{"compound": "Ni₄Zr₃As₄", "space_group": "Pm, #6", "method": "DFT (r2SCAN)", "C11 [GPa]": 218, "C12 [GPa]": 95.2, "C13 [GPa]": 98.2, "C22 [GPa]": 229, "C23 [GPa]": 110, "C33 [GPa]": 248}
{"compound": "CuLi₇Si₂", "space_group": "Pnma, #62", "method": "DFT (r2SCAN)", "C44 [GPa]": 19.8, "C55 [GPa]": 8.2, "C66 [GPa]": 27.5}
{"compound": "Al₂PdIr₂CrTi₂", "space_group": "P4̄m2, #115", "method": "DFT (r2SCAN)", "C11 [GPa]": 332, "C12 [GPa]": 86.9, "C13 [GPa]": 169, "C33 [GPa]": 258, "C44 [GPa]": 124, "C66 [GPa]": 44.6}
{"compound": "Rh2Cu", "space_group": "P-3m1", "method": "DFT (r2SCAN)", "C11 [GPa]": 430, "C12 [GPa]": 149, "C13 [GPa]": 141, "C33 [GPa]": 396, "C44 [GPa]": 86.4, "C14 [GPa]": -34.4}